Calculated properties

compound & case & method & remark & result \\
\hline
gaseous FeBr2 & name: iron dibromide & G0W0@ωB97X-D3(BJ)//ωB97X-D3(BJ) & not checked against measurements & negative of the energy of occupied level 13 relative to vacuum, counted from the highest, degenerate levels grouped 23.9 eV \\
gaseous HfCl3(NEtMe) & name: trichloro(ethylmethylamido)hafnium & G0W0@ωB97X-D3(BJ)//ωB97X-D3(BJ) & not checked against measurements & negative of the energy of occupied level 13 relative to vacuum, counted from the highest, degenerate levels grouped 15.5 eV; negative of the energy of occupied level 14 relative to vacuum, counted from the highest, degenerate levels grouped 16.4 eV; negative of the energy of occupied level 15 relative to vacuum, counted from the highest, degenerate levels grouped 16.9 eV; negative of the energy of occupied level 16 relative to vacuum, counted from the highest, degenerate levels grouped 19.9 eV; negative of the energy of occupied level 17 relative to vacuum, counted from the highest, degenerate levels grouped 22.4 eV; negative of the energy of occupied level 18 relative to vacuum, counted from the highest, degenerate levels grouped 24.4 eV \\
gaseous SiMe2(nPr) & name: dimethyl(propyl)silicon & G0W0@ωB97X-D3(BJ)//ωB97X-D3(BJ) & not checked against measurements & negative of the energy of occupied level 13 relative to vacuum, counted from the highest, degenerate levels grouped 22.0 eV; negative of the energy of occupied level 14 relative to vacuum, counted from the highest, degenerate levels grouped 22.7 eV; negative of the energy of occupied level 15 relative to vacuum, counted from the highest, degenerate levels grouped 24.8 eV \\
gaseous Hf(OMe)4(PMe3) & name: tetramethoxo(trimethylphosphine)hafnium & G0W0@ωB97X-D3(BJ)//ωB97X-D3(BJ) & not checked against measurements & negative of the energy of occupied level 13 relative to vacuum, counted from the highest, degenerate levels grouped 15.1 eV; negative of the energy of occupied level 14 relative to vacuum, counted from the highest, degenerate levels grouped 15.1 eV; negative of the energy of occupied level 15 relative to vacuum, counted from the highest, degenerate levels grouped 15.2 eV; negative of the energy of occupied level 16 relative to vacuum, counted from the highest, degenerate levels grouped 15.5 eV; negative of the energy of occupied level 17 relative to vacuum, counted from the highest, degenerate levels grouped 17.9 eV; negative of the energy of occupied level 18 relative to vacuum, counted from the highest, degenerate levels grouped 21.3 eV \\
gaseous Ir(MeCp)(C2H4)2 & name: bis(ethylene)(methylcyclopentadienyl)iridium & G0W0@ωB97X-D3(BJ)//ωB97X-D3(BJ) & not checked against measurements & negative of the energy of occupied level 13 relative to vacuum, counted from the highest, degenerate levels grouped 13.4 eV; negative of the energy of occupied level 14 relative to vacuum, counted from the highest, degenerate levels grouped 13.7 eV; negative of the energy of occupied level 15 relative to vacuum, counted from the highest, degenerate levels grouped 14.1 eV; negative of the energy of occupied level 16 relative to vacuum, counted from the highest, degenerate levels grouped 14.5 eV; negative of the energy of occupied level 17 relative to vacuum, counted from the highest, degenerate levels grouped 14.8 eV; negative of the energy of occupied level 18 relative to vacuum, counted from the highest, degenerate levels grouped 14.8 eV \\
gaseous Ge(NH2)(dmamp) & name: amido(1-dimethylamino-2-methyl-2-propoxo)germanium & G0W0@ωB97X-D3(BJ)//ωB97X-D3(BJ) & - & negative of the energy of occupied level 13 relative to vacuum, counted from the highest, degenerate levels grouped 15.1 eV; negative of the energy of occupied level 14 relative to vacuum, counted from the highest, degenerate levels grouped 15.6 eV; negative of the energy of occupied level 15 relative to vacuum, counted from the highest, degenerate levels grouped 15.6 eV; negative of the energy of occupied level 16 relative to vacuum, counted from the highest, degenerate levels grouped 16.6 eV; negative of the energy of occupied level 17 relative to vacuum, counted from the highest, degenerate levels grouped 17.3 eV; negative of the energy of occupied level 18 relative to vacuum, counted from the highest, degenerate levels grouped 18.3 eV \\
gaseous InFBr & name: bromofluoroindium & G0W0@ωB97X-D3(BJ)//ωB97X-D3(BJ) & not checked against measurements & negative of the energy of occupied level 13 relative to vacuum, counted from the highest, degenerate levels grouped 34.5 eV \\
gaseous Zr(iPr)(OMe)3 & name: isopropyltrimethoxozirconium & G0W0@ωB97X-D3(BJ)//ωB97X-D3(BJ) & not checked against measurements & negative of the energy of occupied level 13 relative to vacuum, counted from the highest, degenerate levels grouped 15.4 eV; negative of the energy of occupied level 14 relative to vacuum, counted from the highest, degenerate levels grouped 15.4 eV; negative of the energy of occupied level 15 relative to vacuum, counted from the highest, degenerate levels grouped 18.2 eV; negative of the energy of occupied level 16 relative to vacuum, counted from the highest, degenerate levels grouped 21.7 eV; negative of the energy of occupied level 17 relative to vacuum, counted from the highest, degenerate levels grouped 21.8 eV; negative of the energy of occupied level 18 relative to vacuum, counted from the highest, degenerate levels grouped 23.9 eV \\
gaseous Mn(CO)4 & name: tetracarbonylmanganese & G0W0@ωB97X-D3(BJ)//ωB97X-D3(BJ) & not checked against measurements; a ground state's spin is unsure & negative of the energy of occupied level 13 relative to vacuum, counted from the highest, degenerate levels grouped 19.4 eV; negative of the energy of occupied level 14 relative to vacuum, counted from the highest, degenerate levels grouped 34.8 eV \\
gaseous MoF4Cl2 & name: dichlorotetrafluoromolybdenum & G0W0@ωB97X-D3(BJ)//ωB97X-D3(BJ) & not checked against measurements & negative of the energy of occupied level 13 relative to vacuum, counted from the highest, degenerate levels grouped 25.9 eV; negative of the energy of occupied level 14 relative to vacuum, counted from the highest, degenerate levels grouped 36.5 eV; negative of the energy of occupied level 15 relative to vacuum, counted from the highest, degenerate levels grouped 37.4 eV \\
gaseous Mo(C4H6)(CO)3 & name: (butadiene)tricarbonylmolybdenum & G0W0@ωB97X-D3(BJ)//ωB97X-D3(BJ) & not checked against measurements & negative of the energy of occupied level 13 relative to vacuum, counted from the highest, degenerate levels grouped 17.3 eV; negative of the energy of occupied level 14 relative to vacuum, counted from the highest, degenerate levels grouped 17.7 eV; negative of the energy of occupied level 15 relative to vacuum, counted from the highest, degenerate levels grouped 18.3 eV; negative of the energy of occupied level 16 relative to vacuum, counted from the highest, degenerate levels grouped 18.5 eV; negative of the energy of occupied level 17 relative to vacuum, counted from the highest, degenerate levels grouped 21.1 eV; negative of the energy of occupied level 18 relative to vacuum, counted from the highest, degenerate levels grouped 23.6 eV \\
gaseous Ni(C2H4)(CO)2 & name: dicarbonyl(ethylene)nickel & G0W0@ωB97X-D3(BJ)//ωB97X-D3(BJ) & not checked against measurements & negative of the energy of occupied level 13 relative to vacuum, counted from the highest, degenerate levels grouped 19.6 eV; negative of the energy of occupied level 14 relative to vacuum, counted from the highest, degenerate levels grouped 24.4 eV; negative of the energy of occupied level 15 relative to vacuum, counted from the highest, degenerate levels grouped 35.0 eV \\
gaseous Si(nPr)(OMe) & name: methoxo(propyl)silicon & G0W0@ωB97X-D3(BJ)//ωB97X-D3(BJ) & - & negative of the energy of occupied level 13 relative to vacuum, counted from the highest, degenerate levels grouped 19.5 eV \\
gaseous Mo(dmae) & name: (2-dimethylaminoethoxo)molybdenum & G0W0@ωB97X-D3(BJ)//ωB97X-D3(BJ) & not checked against measurements & negative of the energy of occupied level 13 relative to vacuum, counted from the highest, degenerate levels grouped 13.9 eV; negative of the energy of occupied level 14 relative to vacuum, counted from the highest, degenerate levels grouped 14.6 eV; negative of the energy of occupied level 15 relative to vacuum, counted from the highest, degenerate levels grouped 14.8 eV; negative of the energy of occupied level 16 relative to vacuum, counted from the highest, degenerate levels grouped 15.3 eV; negative of the energy of occupied level 17 relative to vacuum, counted from the highest, degenerate levels grouped 16.3 eV; negative of the energy of occupied level 18 relative to vacuum, counted from the highest, degenerate levels grouped 17.0 eV \\
gaseous MoCpCl(CO)3 & name: tricarbonylchloro(cyclopentadienyl)molybdenum & G0W0@ωB97X-D3(BJ)//ωB97X-D3(BJ) & not checked against measurements & negative of the energy of occupied level 13 relative to vacuum, counted from the highest, degenerate levels grouped 15.7 eV; negative of the energy of occupied level 14 relative to vacuum, counted from the highest, degenerate levels grouped 16.2 eV; negative of the energy of occupied level 15 relative to vacuum, counted from the highest, degenerate levels grouped 18.5 eV; negative of the energy of occupied level 16 relative to vacuum, counted from the highest, degenerate levels grouped 18.6 eV; negative of the energy of occupied level 17 relative to vacuum, counted from the highest, degenerate levels grouped 18.8 eV; negative of the energy of occupied level 18 relative to vacuum, counted from the highest, degenerate levels grouped 18.9 eV \\
gaseous Co(MeCp)(CO)2 & name: dicarbonyl(methylcyclopentadienyl)cobalt & G0W0@ωB97X-D3(BJ)//ωB97X-D3(BJ) & not checked against measurements & negative of the energy of occupied level 13 relative to vacuum, counted from the highest, degenerate levels grouped 15.3 eV; negative of the energy of occupied level 14 relative to vacuum, counted from the highest, degenerate levels grouped 15.8 eV; negative of the energy of occupied level 15 relative to vacuum, counted from the highest, degenerate levels grouped 17.1 eV; negative of the energy of occupied level 16 relative to vacuum, counted from the highest, degenerate levels grouped 18.0 eV; negative of the energy of occupied level 17 relative to vacuum, counted from the highest, degenerate levels grouped 18.4 eV; negative of the energy of occupied level 18 relative to vacuum, counted from the highest, degenerate levels grouped 18.4 eV \\